Computed values

| crystal | case | functional | remark | result |
|---|---|---|---|---|
| Ti-doped rocksalt Al0.75Sc0.25N with Ti on 12.5% of cation sites and charge-compensating cation vacancies on 4.17% | fully relaxed Al28Sc12Ti6N48 supercell, one special quasi-random structure | PBEsol | the same calculation in HSE06 missed its lab check | computed band gap (counting any defect levels) 0.36 eV |
| one layer of GaTe, isostructural with monolayer GaSe, placed on one polar layer of α-In2Se3 | 1×1 on 1×1 cells, the polar layer strained to fit, the polar layer's dipole away from GaSe-type GaTe, which lies on its sixfold side | rev-vdW-DF2 | not checked against measurements | computed band gap 0.16 eV |